Relaxed structures from a DFT study of a free-standing (001) film of 6 cation layers cut from monoclinic (P21/c) Hf0.5Zr0.5O2; Hf and Zr in alternate planes, 2×1 cell, bare, doped with 2 Ga for Hf and 1 O vacancy per 53 Å² cell

They can include metastable forms, forms that only their symmetry keeps from distorting, and reference structures, such as a clean host or a free molecule. Many lattices were held, and may come from another functional. Learned potentials proposed many of the starting structures, and made any amorphous part.

A film (2 Ga, 10 Hf, 47 O and 12 Zr atoms), relaxed in r2SCAN+rVV10:
71
Lattice="10.2174 0 0 0 5.2076 0 0 0 29.3" pbc="T T F"
O 9.206 1.437 7.009
O 6.871 4.309 7.041
O 4.008 4.388 7.097
O 1.083 4.045 7.227
Zr 5.472 3.371 7.992
Hf 8.018 0.327 8.058
Zr 0.097 2.649 8.136
Hf 2.544 4.822 8.341
O 6.674 1.724 8.616
O 1.623 1.444 8.685
O 8.944 3.957 9.146
O 3.874 3.559 9.471
O 3.824 0.91 9.617
O 9.078 1.326 9.684
O 6.336 4.06 9.776
O 1.259 3.804 9.883
Hf 2.602 2.274 10.527
Hf 7.565 2.476 10.474
Zr 4.797 4.941 10.934
Zr 9.952 4.971 10.857
O 1.242 1.046 11.399
O 6.342 1.147 11.356
O 8.376 3.878 11.8
O 3.244 3.821 11.956
O 3.661 1.257 12.214
O 8.764 1.285 12.209
O 0.554 4.123 12.633
O 5.728 4.08 12.637
Hf 7.249 0.214 13.125
Hf 2.123 0.167 13.166
Zr 9.507 2.773 13.505
Zr 4.378 2.79 13.555
O 0.882 1.535 14.005
O 5.951 1.498 14.013
O 7.946 3.899 14.449
O 2.825 3.908 14.55
O 8.331 1.248 14.815
O 3.245 1.264 14.842
O 0.134 3.613 15.289
O 5.241 3.617 15.318
Hf 6.807 2.341 15.784
Hf 1.712 2.368 15.8
Zr 9.04 4.919 16.126
Zr 3.996 4.981 16.197
O 0.382 1.038 16.595
O 5.551 1.043 16.697
O 7.552 3.796 17.08
O 2.42 3.894 17.159
O 7.916 1.221 17.484
O 2.76 1.391 17.507
O 10.004 3.996 17.877
O 4.877 4.129 17.937
Hf 1.26 0.149 18.294
Hf 6.37 0.21 18.506
Zr 8.728 2.695 18.762
Zr 3.502 2.989 18.942
O 10.123 1.199 19.345
O 4.932 1.457 19.374
O 7.344 3.938 19.629
O 2.464 4.609 19.736
O 7.457 1.282 20.18
O 2.412 1.892 20.477
O 9.786 3.448 20.569
O 4.706 3.957 20.554
Ga 3.828 0.46 20.75
Ga 0.618 1.939 20.98
Zr 6.076 2.632 21.202
Zr 8.547 4.913 21.258
O 4.889 1.31 22.015
O 9.904 0.867 22.104
O 7.311 3.792 22.291

A film (2 Ga, 10 Hf, 47 O and 12 Zr atoms), relaxed in r2SCAN+rVV10:
71
Lattice="10.2174 0 0 0 5.2076 0 0 0 29.3" pbc="T T F"
O 9.22 1.442 7.012
O 6.889 4.314 7.041
O 4.023 4.39 7.088
O 1.093 4.053 7.225
Zr 5.487 3.374 7.987
Hf 8.033 0.331 8.062
Zr 0.111 2.655 8.138
Hf 2.561 4.829 8.332
O 6.692 1.731 8.614
O 1.641 1.453 8.677
O 8.957 3.959 9.154
O 3.89 3.566 9.461
O 3.844 0.917 9.602
O 9.095 1.328 9.688
O 6.352 4.065 9.772
O 1.272 3.811 9.883
Hf 2.621 2.281 10.514
Hf 7.583 2.483 10.473
Zr 4.816 4.952 10.924
Zr 9.967 4.976 10.863
O 6.362 1.152 11.346
O 1.26 1.05 11.391
O 8.383 3.889 11.809
O 3.26 3.833 11.94
O 3.682 1.267 12.191
O 8.781 1.302 12.215
O 5.738 4.103 12.641
O 0.557 4.136 12.65
Hf 2.139 0.18 13.149
Hf 7.273 0.219 13.129
Zr 4.404 2.788 13.535
Zr 9.498 2.791 13.523
O 0.874 1.536 14.003
O 5.999 1.528 13.988
O 2.831 3.903 14.514
O 7.954 3.925 14.475
O 3.254 1.255 14.799
O 8.363 1.274 14.831
O 0.127 3.612 15.339
O 5.227 3.566 15.325
Hf 6.819 2.333 15.795
Hf 1.724 2.374 15.767
Zr 3.968 4.952 16.159
Zr 9.09 4.979 16.164
O 5.602 0.941 16.598
O 0.432 1.068 16.661
O 2.396 3.862 17.113
O 7.544 3.867 17.109
O 2.818 1.296 17.439
O 7.916 1.311 17.5
O 4.828 4.097 17.913
O 9.914 4.203 17.999
Hf 6.424 0.08 18.432
Hf 1.266 0.27 18.429
Zr 3.542 2.796 18.775
Zr 8.604 2.848 18.833
O 5.052 1.353 19.198
O 10.125 1.494 19.408
O 6.979 3.675 19.673
O 2.129 4.072 19.659
O 7.558 1.197 20.201
O 2.39 1.447 20.164
O 4.517 3.555 20.561
O 9.588 3.958 20.633
Ga 5.879 2.205 20.703
Ga 9.189 0.531 20.894
Zr 1.028 2.856 21.21
Zr 3.5 5.141 21.23
O 4.956 1.082 21.889
O 10.174 1.457 22.102
O 2.181 4.048 22.288

A film (2 Ga, 10 Hf, 47 O and 12 Zr atoms), relaxed in r2SCAN+rVV10:
71
Lattice="10.2174 0 0 0 5.2076 0 0 0 29.3" pbc="T T F"
O 9.174 1.441 7.015
O 6.837 4.311 7.052
O 3.973 4.386 7.103
O 1.045 4.054 7.236
Zr 5.438 3.371 8.001
Hf 7.988 0.329 8.064
Zr 0.065 2.652 8.144
Hf 2.511 4.826 8.346
O 6.645 1.725 8.621
O 1.596 1.453 8.685
O 8.908 3.956 9.158
O 3.841 3.565 9.477
O 3.795 0.915 9.619
O 9.05 1.325 9.688
O 6.301 4.057 9.787
O 1.222 3.806 9.893
Hf 2.571 2.278 10.529
Hf 7.538 2.477 10.478
Zr 4.766 4.947 10.939
Zr 9.916 4.973 10.868
O 1.212 1.044 11.396
O 6.313 1.148 11.356
O 8.335 3.883 11.812
O 3.207 3.83 11.958
O 3.631 1.27 12.213
O 8.731 1.292 12.207
O 0.508 4.137 12.659
O 5.682 4.101 12.657
Hf 7.216 0.223 13.131
Hf 2.093 0.172 13.163
Zr 9.463 2.773 13.515
Zr 4.335 2.8 13.561
O 0.845 1.538 13.998
O 5.93 1.528 14.004
O 2.774 3.914 14.546
O 7.903 3.908 14.463
O 3.208 1.267 14.833
O 8.308 1.258 14.809
O 0.058 3.548 15.342
O 5.188 3.622 15.34
Hf 1.659 2.334 15.808
Hf 6.785 2.374 15.766
Zr 9.033 4.948 16.148
Zr 3.924 4.982 16.19
O 0.447 0.927 16.603
O 5.489 1.076 16.664
O 2.381 3.862 17.142
O 7.457 3.867 17.094
O 7.876 1.301 17.44
O 2.758 1.307 17.508
O 9.88 4.102 17.922
O 4.759 4.202 18.006
Hf 1.26 0.077 18.445
Hf 6.327 0.275 18.43
Zr 3.44 2.849 18.848
Zr 8.599 2.797 18.773
O 10.109 1.359 19.202
O 4.965 1.492 19.411
O 1.812 3.671 19.695
O 7.182 4.069 19.653
O 2.398 1.193 20.205
O 7.445 1.444 20.162
O 9.566 3.556 20.565
O 4.423 3.954 20.637
Ga 0.715 2.211 20.709
Ga 4.029 0.528 20.896
Zr 6.085 2.853 21.208
Zr 8.554 5.142 21.231
O 10.01 1.084 21.892
O 5.016 1.454 22.103
O 7.233 4.049 22.285

A film (2 Ga, 10 Hf, 47 O and 12 Zr atoms), relaxed in r2SCAN+rVV10:
71
Lattice="10.2174 0 0 0 5.2076 0 0 0 29.2" pbc="T T F"
O 9.107 1.436 6.977
O 6.782 4.32 6.982
O 3.916 4.41 7.045
O 1 4.032 7.178
Zr 5.379 3.386 7.93
Hf 7.911 0.333 8.025
Zr 10.214 2.653 8.096
Hf 2.449 4.826 8.293
O 6.573 1.742 8.571
O 1.507 1.436 8.662
O 8.855 3.968 9.097
O 3.783 3.561 9.416
O 3.724 0.918 9.561
O 8.973 1.334 9.654
O 6.251 4.094 9.705
O 1.167 3.815 9.841
Hf 7.466 2.498 10.427
Hf 2.506 2.279 10.479
Zr 9.863 4.981 10.817
Zr 4.71 4.957 10.874
O 6.245 1.169 11.31
O 1.14 1.068 11.384
O 8.296 3.892 11.739
O 3.159 3.834 11.896
O 3.571 1.263 12.155
O 8.67 1.297 12.185
O 0.476 4.104 12.595
O 5.651 4.085 12.561
Hf 2.041 0.159 13.116
Hf 7.154 0.23 13.087
Zr 4.3 2.796 13.488
Zr 9.413 2.78 13.474
O 0.732 1.448 14.03
O 5.872 1.515 13.979
O 7.895 3.931 14.363
O 2.736 3.899 14.481
O 3.159 1.261 14.767
O 8.237 1.301 14.803
O 5.164 3.641 15.218
O 0.04 3.589 15.317
Hf 1.613 2.305 15.744
Hf 6.722 2.403 15.759
Zr 3.925 4.977 16.129
Zr 8.975 4.997 16.092
O 5.483 1.056 16.646
O 0.325 1.068 16.757
O 7.364 4.042 16.885
O 2.332 3.767 17.053
O 2.72 1.204 17.442
O 7.882 1.43 17.499
O 4.747 4.062 17.832
Ga 1.254 5.094 17.944
O 9.75 4.214 17.955
Zr 6.338 0.088 18.41
Ga 8.687 2.763 18.546
Zr 3.445 2.764 18.777
O 4.844 1.318 19.342
O 7.18 3.571 19.404
O 2.017 4.388 19.546
O 7.259 0.845 20.217
O 9.555 2.787 20.215
O 2.368 1.864 20.392
O 4.593 3.763 20.385
Hf 5.982 2.359 20.949
Zr 8.324 4.46 21.029
Zr 3.572 0.226 21.086
Hf 1.133 3.424 21.097
O 10.079 4.825 21.76
O 4.898 1.217 22.104
O 7.165 3.414 22.145
O 2.494 4.295 22.223

A film (2 Ga, 10 Hf, 47 O and 12 Zr atoms), relaxed in r2SCAN+rVV10:
71
Lattice="10.2174 0 0 0 5.2076 0 0 0 29.1" pbc="T T F"
O 9.296 1.653 6.981
O 6.966 4.527 7.004
O 4.101 4.613 7.059
O 1.174 4.261 7.195
Hf 8.107 0.543 8.03
Zr 5.564 3.59 7.951
Zr 0.186 2.867 8.107
Hf 2.637 5.042 8.302
O 6.766 1.945 8.582
O 1.713 1.662 8.65
O 9.035 4.174 9.116
O 3.966 3.777 9.428
O 3.919 1.128 9.574
O 9.169 1.543 9.657
O 6.429 4.283 9.734
O 1.348 4.021 9.855
Hf 7.656 2.697 10.44
Hf 2.697 2.493 10.486
Zr 10.048 5.194 10.827
Zr 4.888 5.158 10.892
O 6.434 1.363 11.316
O 1.341 1.263 11.36
O 8.467 4.105 11.764
O 3.336 4.04 11.911
O 3.759 1.472 12.168
O 8.854 1.519 12.181
O 5.826 4.287 12.591
O 0.628 4.373 12.631
Hf 2.217 0.401 13.133
Hf 7.347 0.424 13.082
Zr 4.48 2.993 13.501
Zr 9.586 3.005 13.483
O 0.988 1.8 13.949
O 6.05 1.697 13.972
O 8.035 4.138 14.417
O 2.917 4.104 14.483
O 3.331 1.455 14.801
O 8.434 1.483 14.792
O 0.19 3.812 15.317
O 5.316 3.786 15.277
Hf 6.88 2.523 15.754
Hf 1.822 2.627 15.75
Zr 9.131 5.182 16.111
Zr 4.046 5.135 16.161
O 0.552 1.247 16.532
O 5.62 1.208 16.659
O 7.608 4.017 17.007
O 2.419 4.178 17.049
O 8.002 1.449 17.475
O 3.036 1.579 17.498
O 4.944 4.218 17.907
O 9.966 4.416 17.973
Ga 6.489 0.184 18.169
Zr 1.384 0.394 18.244
Ga 4.329 2.583 18.481
Zr 8.728 2.98 18.697
O 0.281 1.923 19.122
O 5.622 1.472 19.314
O 7.453 4.472 19.533
O 3.589 2.89 20.188
O 1.53 0.011 20.262
O 8.678 2.557 20.728
Hf 0.125 1.473 21.141
Hf 5.171 1.589 21.322
Zr 2.638 4.059 21.441
Zr 7.596 4.259 21.555
O 9.413 5.168 21.949
O 3.718 0.392 22.043
O 6.713 0.697 22.006
O 5.845 3.282 22.005
O 1.321 2.705 22.119

A film (2 Ga, 10 Hf, 47 O and 12 Zr atoms), relaxed in r2SCAN+rVV10:
71
Lattice="10.2174 0 0 0 5.2076 0 0 0 29.3" pbc="T T F"
O 9.277 1.554 6.99
O 6.943 4.42 7.026
O 4.088 4.53 7.09
O 1.169 4.146 7.208
Hf 8.086 0.445 8.036
Zr 5.539 3.49 7.977
Zr 0.168 2.764 8.121
Hf 2.614 4.936 8.332
O 6.733 1.834 8.605
O 1.682 1.549 8.685
O 9.016 4.079 9.113
O 3.936 3.661 9.451
O 3.88 1.015 9.633
O 9.138 1.442 9.668
O 6.398 4.17 9.768
O 1.325 3.919 9.869
Hf 2.663 2.388 10.529
Hf 7.619 2.577 10.461
Zr 10.017 5.082 10.832
Zr 4.863 5.044 10.93
O 1.29 1.174 11.405
O 6.392 1.264 11.365
O 8.449 3.985 11.756
O 3.32 3.926 11.931
O 3.716 1.364 12.237
O 8.82 1.387 12.19
O 0.63 4.215 12.604
O 5.796 4.182 12.642
Hf 7.32 0.314 13.126
Hf 2.176 0.271 13.161
Zr 9.575 2.87 13.468
Zr 4.449 2.901 13.558
O 0.917 1.591 14.047
O 6.008 1.576 14.058
O 8.06 4.001 14.372
O 2.91 4.028 14.491
O 8.41 1.365 14.801
O 3.297 1.395 14.894
O 0.222 3.707 15.271
O 5.287 3.712 15.356
Hf 6.885 2.437 15.79
Hf 1.759 2.481 15.822
Zr 9.227 5.088 16.097
Zr 4.039 5.108 16.189
O 0.566 1.116 16.713
O 5.608 1.177 16.788
O 7.56 4.095 16.845
O 2.481 4.032 17.027
O 8.046 1.483 17.457
O 2.931 1.435 17.696
O 9.956 4.168 17.922
O 4.856 4.25 18.048
Zr 6.636 0.005 18.278
Zr 1.285 0.19 18.562
Ga 8.947 2.748 18.607
Ga 3.539 2.991 18.551
O 10.086 1.502 19.374
O 7.544 3.697 19.419
O 2.131 3.731 19.513
O 6.795 0.81 20.209
O 4.366 2.929 20.354
O 1.906 0.721 20.605
O 9.696 3.614 20.874
Hf 0.44 1.962 21.34
Zr 2.993 4.358 21.318
Zr 8.072 4.544 21.311
Hf 5.643 1.896 21.394
O 4.497 0.414 22.021
O 9.195 0.861 22.098
O 6.818 3.268 22.232
O 1.873 3.136 22.31

A film (2 Ga, 10 Hf, 47 O and 12 Zr atoms), relaxed in r2SCAN+rVV10:
71
Lattice="10.2174 0 0 0 5.2076 0 0 0 29.3" pbc="T T F"
O 9.213 1.486 7.023
O 6.885 4.366 7.038
O 4.02 4.456 7.093
O 1.099 4.087 7.226
Zr 5.48 3.43 7.983
Hf 8.02 0.381 8.071
Zr 0.104 2.702 8.144
Hf 2.553 4.875 8.339
O 6.679 1.786 8.617
O 1.62 1.49 8.7
O 8.955 4.012 9.15
O 3.885 3.611 9.462
O 3.83 0.966 9.611
O 9.08 1.379 9.702
O 6.35 4.13 9.764
O 1.268 3.862 9.886
Hf 2.61 2.328 10.526
Hf 7.572 2.541 10.473
Zr 4.813 5.005 10.924
Zr 9.963 5.024 10.869
O 1.246 1.107 11.42
O 6.353 1.214 11.355
O 8.391 3.932 11.798
O 3.262 3.883 11.938
O 3.674 1.317 12.204
O 8.777 1.336 12.238
O 0.577 4.147 12.638
O 5.739 4.157 12.636
Hf 7.253 0.284 13.142
Hf 2.145 0.204 13.158
Zr 4.399 2.846 13.543
Zr 9.507 2.831 13.521
O 5.996 1.596 14.014
O 0.829 1.492 14.063
O 7.983 3.987 14.433
O 2.842 3.95 14.515
O 3.26 1.307 14.81
O 8.348 1.359 14.876
O 0.139 3.633 15.342
O 5.252 3.669 15.315
Hf 1.704 2.335 15.786
Hf 6.833 2.464 15.814
Zr 9.108 5.044 16.137
Zr 4.012 5.029 16.185
O 5.604 1.084 16.639
O 0.451 1.078 16.796
O 7.492 4.082 17.003
O 2.427 3.808 17.06
O 2.822 1.243 17.474
O 7.947 1.549 17.641
O 4.774 4.217 17.985
O 9.864 4.25 17.956
Ga 1.364 5.108 18.053
Zr 6.378 0.276 18.494
Ga 8.551 3.074 18.58
Zr 3.466 2.82 18.791
O 5.043 1.599 19.295
O 7.147 3.84 19.582
O 2.044 4.206 19.576
O 2.247 1.545 20.237
O 9.497 3.294 20.329
O 7.248 1.041 20.415
O 4.378 3.702 20.626
Hf 5.82 2.358 21.139
Hf 0.806 2.454 21.238
Zr 8.308 4.752 21.238
Zr 3.088 5.052 21.284
O 9.93 0.843 21.748
O 4.545 1.096 22.003
O 7.086 3.582 22.226
O 1.867 3.786 22.277

A film (2 Ga, 10 Hf, 47 O and 12 Zr atoms), relaxed in r2SCAN+rVV10:
71
Lattice="10.2174 0 0 0 5.2076 0 0 0 29.1" pbc="T T F"
O 6.836 4.697 6.986
O 9.018 1.911 7.102
O 3.962 4.917 7.149
O 1.19 4.069 7.271
Zr 5.404 3.784 7.905
Hf 7.817 0.772 8.12
Zr 10.127 3.031 8.292
Hf 2.441 5.104 8.4
O 6.405 2.102 8.741
O 9.047 4.635 9.027
O 1.159 1.52 9.126
O 3.734 3.773 9.409
O 3.626 1.167 9.647
O 6.265 4.502 9.649
O 8.792 1.896 9.767
O 1.218 4.183 9.996
Hf 2.453 2.547 10.609
Hf 7.186 2.817 10.664
Zr 9.984 0.411 10.772
Zr 4.657 5.151 10.894
O 6.118 1.295 11.418
O 8.549 4.231 11.628
O 0.811 2.045 11.771
O 3.33 3.879 11.941
O 3.415 1.271 12.176
O 8.492 1.622 12.195
O 5.921 3.905 12.284
O 0.608 4.838 12.692
Hf 7.268 0.225 13.06
Zr 9.715 3.068 13.079
Ga 2.316 0.137 13.255
Zr 4.402 2.767 13.468
O 5.822 1.296 13.987
O 8.077 3.828 14.232
O 3.061 4.078 14.388
O 8.321 1.08 14.736
O 2.886 1.406 14.703
O 0.263 3.264 14.98
O 5.358 3.531 15.148
Hf 6.854 2.186 15.663
Ga 1.629 2.269 15.822
Zr 9.18 4.77 15.931
Zr 3.985 4.863 16.083
O 0.608 0.767 16.36
O 5.589 0.906 16.561
O 2.5 3.513 16.941
O 7.638 3.665 16.904
O 8.017 1.073 17.342
O 2.97 0.926 17.5
O 10.028 3.921 17.702
O 4.901 3.945 17.79
Hf 1.347 5.159 18.278
Hf 6.474 5.202 18.295
Zr 3.659 2.55 18.639
Zr 8.765 2.588 18.599
O 0.158 1.362 19.081
O 5.255 1.333 19.174
O 2.188 3.735 19.525
O 7.288 3.724 19.503
O 7.601 1.058 20.076
O 2.48 1.074 20.155
O 4.592 3.448 20.448
O 9.719 3.492 20.375
Hf 0.939 2.204 20.975
Hf 6.047 2.175 20.996
Zr 3.34 4.745 21.244
Zr 8.452 4.745 21.214
O 9.964 0.847 21.823
O 4.888 0.813 21.872
O 7.233 3.444 22.098
O 2.078 3.468 22.114

A film (2 Ga, 10 Hf, 47 O and 12 Zr atoms), relaxed in r2SCAN+rVV10:
71
Lattice="10.2174 0 0 0 5.2076 0 0 0 29.2" pbc="T T F"
O 6.855 4.548 6.991
O 9.144 1.591 7.107
O 3.987 4.646 7.107
O 1.156 4.059 7.263
Zr 5.462 3.602 7.941
Hf 7.899 0.521 8.156
Zr 0.024 2.804 8.209
Hf 2.525 4.967 8.381
O 6.612 1.996 8.679
O 1.413 1.475 8.932
O 8.97 4.204 9.118
O 3.869 3.705 9.471
O 3.765 1.074 9.59
O 6.352 4.406 9.653
O 8.976 1.581 9.785
O 1.257 3.998 9.959
Hf 2.579 2.431 10.545
Hf 7.515 2.783 10.555
Zr 10.005 0.071 10.833
Zr 4.833 5.157 10.909
O 6.346 1.351 11.356
O 8.341 4.368 11.637
O 1.178 1.405 11.653
O 3.214 3.998 11.941
O 3.709 1.398 12.145
O 8.711 1.815 12.332
O 5.766 4.121 12.5
O 0.434 4.432 12.729
Hf 2.2 0.231 13.086
Zr 7.309 0.378 13.112
Ga 9.438 3.13 13.434
Zr 4.392 2.917 13.539
O 5.839 1.474 14.011
O 7.96 3.894 14.358
O 3.064 4.253 14.47
O 2.674 1.622 14.573
O 8.286 1.141 14.857
O 0.097 3.3 15.13
O 5.28 3.555 15.316
Hf 6.808 2.251 15.756
Ga 1.51 2.338 15.873
Zr 9.098 4.828 16.046
Zr 3.954 4.872 16.228
O 0.573 0.792 16.434
O 5.552 0.922 16.624
O 2.424 3.538 17.019
O 7.559 3.726 17.033
O 7.96 1.135 17.455
O 2.919 0.975 17.564
O 9.952 3.994 17.829
O 4.828 3.994 17.929
Hf 1.285 0.011 18.356
Hf 6.425 0.046 18.397
Zr 3.576 2.584 18.742
Zr 8.697 2.647 18.71
O 0.107 1.429 19.163
O 5.196 1.391 19.254
O 2.117 3.796 19.615
O 7.213 3.777 19.622
O 2.426 1.133 20.231
O 7.537 1.105 20.18
O 9.638 3.528 20.495
O 4.509 3.48 20.559
Hf 0.872 2.247 21.067
Hf 5.978 2.221 21.094
Zr 3.266 4.789 21.335
Zr 8.376 4.787 21.327
O 9.907 0.883 21.913
O 4.821 0.85 21.958
O 2.008 3.511 22.207
O 7.158 3.482 22.209

A film (2 Ga, 10 Hf, 47 O and 12 Zr atoms), relaxed in r2SCAN+rVV10:
71
Lattice="10.2174 0 0 0 5.2076 0 0 0 29.3" pbc="T T F"
O 6.064 4.963 7.017
O 8.386 1.964 7.245
O 3.201 5.175 7.299
O 0.538 4.156 7.487
Zr 4.665 4.04 7.97
Hf 7.079 0.914 8.235
Zr 9.483 3.068 8.441
Hf 1.742 0.029 8.63
O 5.788 2.422 8.72
O 0.441 1.56 9.229
O 8.227 4.607 9.151
O 3.147 3.975 9.592
O 5.615 4.891 9.675
O 2.928 1.349 9.879
O 8.056 1.911 9.941
O 0.539 4.219 10.217
Hf 6.604 3.243 10.6
Zr 9.243 0.451 10.814
Hf 1.918 2.77 10.902
Zr 4.109 0.249 11.073
O 5.373 1.912 11.502
O 8.087 4.089 11.733
O 0.392 1.843 11.851
O 2.744 4.197 12.107
O 5.573 4.288 12.352
O 8.283 1.176 12.51
O 3.073 1.522 12.507
Zr 4.646 2.634 13.493
Hf 7.233 4.934 13.526
Ga 2.429 0.12 13.707
Zr 9.762 1.992 13.704
O 0.633 0.274 14.098
O 6.087 1.376 14.138
O 8.487 3.5 14.409
O 3.471 4.012 14.535
O 8.501 0.864 15.033
O 3.4 1.312 15.039
O 5.955 3.799 15.017
O 0.726 3.008 15.145
Hf 7.199 2.282 15.89
Zr 9.87 4.626 15.968
Ga 2.114 2.182 16.111
Zr 4.425 4.858 16.206
O 1.063 0.739 16.712
O 5.935 0.983 16.753
O 8.167 3.77 16.997
O 3.031 3.475 17.101
O 8.346 1.222 17.562
O 3.426 0.844 17.746
O 0.375 3.796 17.8
O 5.501 3.812 17.774
Hf 6.974 5.183 18.421
Hf 1.812 5.095 18.559
Zr 4.222 2.506 18.752
Zr 9.271 2.579 18.764
O 0.571 1.271 19.34
O 5.702 1.21 19.39
O 7.825 3.741 19.631
O 2.729 3.603 19.679
O 8.076 1.051 20.284
O 2.89 0.937 20.375
O 5.146 3.433 20.529
O 0.061 3.524 20.524
Hf 6.53 2.119 21.182
Hf 1.418 2.152 21.176
Zr 3.864 4.676 21.409
Zr 8.957 4.735 21.375
O 5.356 0.788 22.078
O 0.197 0.851 22.061
O 7.721 3.428 22.234
O 2.61 3.407 22.283
